First-principles data

formula  space group  case  method  density of states within about 0.4 eV of the Fermi energy [states/eV per atom]
La2YNi  P4mm  Pt substituting for Ni, 1 in 8  GGA-PBEsol  1.246
dimolybdenum trisulfide  P21/m  -  LAK  0.362
L1₂-ordered Pt3Ag  -  Re substituting for Pt, substitution level 1/24  r²SCAN+D3(BJ)-ATM  0.783
YScPt4Al2  P-6m2  neutral Pt vacancy (next to 3 Al, 4 Pt, 3 Sc and 1 Y), calculated in a cell of 32 atoms  GGA-PBEsol  0.518
YAlSi  I41md  -  GGA-PBEsol  0.214
PdTl6  P4/mmm  -  r²SCAN  0.459
Ta2RuCoSi2  R-3m  neutral interstitial H, calculated in a cell of 24 atoms  HISS  0.457
Sr2Ir3CuGa4  P-4m2  Ca substituting for Sr, x_Ca = 25%  r²SCAN+SOC  0.445
Sr2IrZn  R3m  -  GAM  0.592
A15 Mo3Al  Pm-3n  -  v2-sregTM  0.446
La4Ir3Cu  Pmm2  neutral Ir vacancy (site 3 of 3), calculated in a cell of 32 atoms  r²SCAN+D3(BJ)-ATM  0.598
MgHfCd2  P4/mmm  -  GAM  0.489